Computed values

TiC (Fm-3m), cell parameters taken from VC by DFT-LDA => mean density of states in a window of roughly ±0.2 eV centred on E_F 0.141 states/eV per atom
AsNbO4 (Cmmm) by DFT (PBEsol) => V/N 11.9 Å3/atom
zinc-blende InP (F-43m) by WC => reciprocal of the direction-averaged inverse hole effective mass 0.071 m0 [experimental value: hole mass 0.6 m_e (300 K)]
Co2Ni3CuAl6 (Cm) by PET-OMat-S (machine-learned potential) => ΔE_f -0.55 eV atom⁻¹